Task: estimate the r²SCAN+U+rVV10 shifted to the HSE06 gap result for C6H20CuNiO16 (P-1).
Answer: onset of direct absorption at 1 per μm 5.89 eV, computed onset above band gap 1.32 eV, onset of direct absorption at 10 per μm 5.96 eV, direct absorption at 589 nm 0.00 per μm and efficiency of an ideal solar cell 0.5 μm thick by direct absorption 0.0 %

Q: What does r2SCAN give for Ca6Ga2O (P21/c)?
A: The elastic constant (C11) is 62.8 GPa, the elastic constant (C12) is 19.8 GPa, the elastic constant (C13) is 32.4 GPa, the elastic constant (C22) is 35.4 GPa, the elastic constant (C23) is 17.5 GPa and the elastic constant (C33) is 47.2 GPa.

Q: What does r2SCAN give for Rh2FeSi (P4/mmm)?
A: The nearest neighbours (Rh–Si) is 2.46 Å and the nearest neighbours (Rh–Fe) is 2.70 Å.

Task: estimate the r2SCAN result for Ba2MgRh4Sb3 (P-4m2).
Answer: mean Bader basin volume (Ba) 24.9 Å³, mean Bader basin volume (Mg) 7.0 Å³, mean Bader basin volume (Rh) 24.2 Å³ and mean Bader basin volume (Sb) 24.7 Å³